| Compound | Space group | Method | Optical absorption edge at 1 μm⁻¹ (direct transitions only) [eV] | Calculated excess of the optical onset over the energy gap [eV] | Optical absorption edge at 10 μm⁻¹ (direct transitions only) [eV] | 589 nm absorption coefficient due to k-conserving transitions [per μm] | Ideal solar conversion efficiency of a 0.5 micron thick PV cell without phonon-assisted absorption [%] |
|---|---|---|---|---|---|---|---|
| Ca2PbCl6 (calcium lead chloride) | #162 | r2SCAN shifted to the HSE06 gap+SOC | 4.34 | 0.09 | 4.60 | 0.00 | 0.0 |
| KCeMo2O8 (potassium cerium molybdenum oxide) | #164 | r2SCAN+U shifted to the HSE06 gap | 6.23 | 3.21 | 6.34 | 0.00 | 0.6 |
| Mg2HF3 | #38 | r2SCAN shifted to the HSE06 gap | 7.29 | 0.00 | 7.80 | 0.00 | 0.0 |
| K2Sn(SH)6 | #148 | r2SCAN+rVV10 shifted to the HSE06 gap | 3.24 | 0.11 | 4.10 | 0.00 | 2.4 |
| Y2CoTiO6 (yttrium cobalt titanium oxide) | #14 | r2SCAN+U shifted to the HSE06 gap | 3.97 | 0.15 | 4.26 | 0.00 | 0.1 |
| CdHCl3 | #11 | r2SCAN+rVV10 shifted to the HSE06 gap | 5.39 | 0.34 | 6.05 | 0.00 | 0.0 |
| AcBr3 (actinium bromide) | #176 | r2SCAN+rVV10 shifted to the HSE06 gap | 5.70 | 0.52 | 6.14 | 0.00 | 0.0 |
| wurtzite beryllium sulfide | - | r2SCAN shifted to the HSE06 gap | 6.40 | 1.75 | 6.60 | 0.00 | 0.0 |
| Na3PdIn3O8 | R-3m | r2SCAN shifted to the HSE06 gap | 3.92 | 0.62 | 4.45 | 0.00 | 0.1 |
| CaPbZn2F8 | I-4 | r2SCAN shifted to the HSE06 gap+SOC | 6.22 | 0.01 | 6.24 | 0.00 | 0.0 |
| Li3BiBr6 | C2 | r2SCAN shifted to the HSE06 gap+SOC | 3.22 | 0.10 | 3.26 | 0.00 | 2.6 |
| bassanite (Ca2(SO4)2·H2O) | #5 | r2SCAN shifted to the HSE06 gap | 8.57 | 0.70 | 9.11 | 0.00 | 0.0 |
| RbLiNpCl5 (rubidium lithium neptunium chloride) | #15 | r2SCAN+rVV10 shifted to the HSE06 gap | 4.65 | 0.79 | 5.22 | 0.00 | 0.0 |
| C8H12N2O8Zn | #14 | r2SCAN+rVV10 shifted to the HSE06 gap | 3.15 | 0.05 | 4.45 | 0.00 | 1.4 |
| Bi(AsF6)F2 | P21/m | r2SCAN shifted to the HSE06 gap+SOC | 5.91 | 0.19 | 6.14 | 0.00 | 0.0 |
| Pb4IF7 | #63 | r2SCAN shifted to the HSE06 gap | 4.29 | 0.37 | 4.53 | 0.00 | 0.0 |
| Na2BiScS4 (sodium bismuth scandium sulfide) | #10 | r2SCAN shifted to the HSE06 gap | 3.24 | 0.54 | 3.48 | 0.00 | 2.3 |
| C15H17NO2 | #2 | r2SCAN+rVV10 shifted to the HSE06 gap | 4.28 | 0.00 | 4.28 | 0.00 | 0.0 |
| CsCo(SeO4)2 | #2 | r2SCAN+U shifted to the HSE06 gap | 2.94 | 0.12 | 3.23 | 0.00 | 5.2 |
| ZnS2O6·6H2O | #2 | r2SCAN+rVV10 shifted to the HSE06 gap | 7.36 | 0.16 | 7.50 | 0.00 | 0.0 |
| K2MoO3S | C2/m | r2SCAN shifted to the HSE06 gap | 4.15 | 0.12 | 4.29 | 0.00 | 0.0 |
| CdMnBr4 (cadmium manganese bromide) | #10 | r2SCAN+U+rVV10 shifted to the HSE06 gap | 4.50 | 0.60 | 5.06 | 0.00 | 0.0 |
| Sr6ZnNb2O12 | C2/m | r2SCAN shifted to the HSE06 gap | 4.28 | 0.62 | 4.98 | 0.00 | 0.0 |
| C10H9N3 | #2 | r2SCAN+rVV10 shifted to the HSE06 gap | 3.53 | 0.08 | 3.64 | 0.00 | 1.1 |